Computed values

According to Boltzmann equation in r²SCAN, Hf4PdC3 (space group No. 194) (temperature: 500) has a mean relative phonon linewidth at 500 K (BTE, r2SCAN) of 2.26 %.